## NbTaAg2Cs4Se8 (space group F222)
GGA-PBEsol results
average high-frequency dielectric constant: 4.685
static refractive index n(0) averaged over directions: 2.165

## Hg2LiBSe4 (space group I-4), +3% biaxial strain in the (001) plane
r2SCAN+D3(BJ)-ATM results
remark: doubtful
average high-frequency dielectric constant: 8.956
static refractive index n(0) averaged over directions: 2.993

## ZnLiPO4 (space group I-4), +1% uniaxial strain along [100], other dimensions held
r2SCAN+D3(BJ)-ATM results
average high-frequency dielectric constant: 2.587
static refractive index n(0) averaged over directions: 1.609

## AgAlTe2 (space group I-42d), +0.8% biaxial strain in the (110) plane
GGA-PBEsol results
remark: doubtful
average high-frequency dielectric constant: 9.153
static refractive index n(0) averaged over directions: 3.026